Calculated properties

| Compound | Space group | Case | Functional | Remark | Result | lab value |
|---|---|---|---|---|---|---|
| 1T-MnSe2 | P-3m1 | ε_biax = +2.25% in the (0001) plane | r2SCAN+rVV10 | - | electronic density of states near the Fermi level (within about 0.2 eV) 0.267 states/eV per atom; Fermi-surface average of v_F 4.895 10⁵ m/s; electron spin polarization in an energy window around E_F 76.87 %; highest spin magnetic moment among all atomic sites 3.524 μ_B; energy relative to the unstrained structure 6.665 meV/atom; average in-plane stress (tensile positive) 2.240 GPa | unstrained MnSe2 (pyrite, Pa-3): ordered moment 5 μB (for Mn) |
| NbAu4 | I4/m | - | HISS | - | electronic density of states near the Fermi level (within about 0.2 eV) 0.534 states/eV per atom | - |
| Au2Ge2BiSb | Pm | uniaxially strained by +0.5% along [001] | GGA-PBEsol | - | electronic density of states near the Fermi level (within about 0.2 eV) 0.442 states/eV per atom | - |
| Hg5S4Se | I4/mmm | - | HSE | - | electronic density of states near the Fermi level (within about 0.2 eV) 0.259 states/eV per atom | - |
| PdNi3Si4 | Amm2 | ε_biax = -1% in the (100) plane | HSE | - | electronic density of states near the Fermi level (within about 0.2 eV) 0.203 states/eV per atom | - |
| SnVGe2 | Pmc21 | - | r²SCAN | doubtful | electronic density of states near the Fermi level (within about 0.2 eV) 0.689 states/eV per atom | - |
| PdInSb | Fmmm | on the lattice of AgInSb | DFT-LDA | - | electronic density of states near the Fermi level (within about 0.2 eV) 0.443 states/eV per atom | - |
| Y2ZnIn | P4/mmm | uniaxially strained by -2.4% along [001] | PBEsol+SOC | - | electronic density of states near the Fermi level (within about 0.2 eV) 0.737 states/eV per atom; Fermi-surface average of v_F 3.025 10⁵ m/s | - |
| MgPt3Ag2 | P-3m1 | - | HSE | - | electronic density of states near the Fermi level (within about 0.2 eV) 0.193 states/eV per atom | - |
| IrO2 | P42/mnm | +3.38% shear strain between [100] and [001] | SCAN+rVV10 | - | electronic density of states near the Fermi level (within about 0.2 eV) 0.472 states/eV per atom; energy relative to the unstrained structure 4.375 meV/atom; shear stress component 3.999 GPa | - |
| LaZr3 | P4/mmm | - | AM05 | - | electronic density of states near the Fermi level (within about 0.2 eV) 1.363 states/eV per atom; Fermi-surface average of v_F 3.491 10⁵ m/s | - |
| BaPt4Zn | F-43m | - | HSE12s+SOC | - | electronic density of states near the Fermi level (within about 0.2 eV) 0.465 states/eV per atom | - |